tetragonal Cr<sub>2</sub>O<sub>6</sub>Pd (P4<sub>2</sub>/mnm) by Meep, on r2SCAN+U -> wire-grid extinction ratio (ER) at λ = 248 nm 39.0 dB, transmission of the wire grid at 248 nm 43 %
Sr4Fe3O10 (I4/mmm) by Meep, on r2SCAN+U -> wire-grid extinction ratio (ER) at λ = 248 nm 3.2 dB, transmission of the wire grid at 248 nm 63 %
FeSb2O4 (P42/mbc) by Meep, on r2SCAN+U with the gap of HSE06 -> wire-grid extinction ratio (ER) at λ = 248 nm 23.8 dB, transmission of the wire grid at 248 nm 50 %
orthorhombic MgO<sub>5</sub>V<sub>2</sub> (Cmcm) by Meep, on r2SCAN+U with the gap of HSE06 -> wire-grid extinction ratio (ER) at λ = 248 nm 2.0 dB, transmission of the wire grid at 248 nm 92 %
rhombohedral Cu<sub>3</sub>GeLi<sub>2</sub> (R-3m) by Meep, on r2SCAN -> wire-grid extinction ratio (ER) at λ = 248 nm 17.2 dB, transmission of the wire grid at 248 nm 42 %
orthorhombic B<sub>2</sub>BeC<sub>2</sub> (Pmmn), gap: HSE06, wavelength: 248, period: 100, width: 30, height: 200 by Meep, on r2SCAN with the gap of HSE06 -> wire-grid extinction ratio (ER) at λ = 248 nm 59.8 dB, transmission of the wire grid at 248 nm 29 %
Tm2CdPb3 (Cmmm) by Meep, on r2SCAN -> wire-grid extinction ratio (ER) at λ = 248 nm 23.9 dB, transmission of the wire grid at 248 nm 49 %
monoclinic Ag<sub>2</sub>CdGeSeTe<sub>3</sub> (Cm), gap: HSE06, wavelength: 248, period: 100, width: 30, height: 225 by Meep, on r2SCAN+rVV10 with the gap of HSE06 -> wire-grid extinction ratio (ER) at λ = 248 nm 57.0 dB, transmission of the wire grid at 248 nm 29 %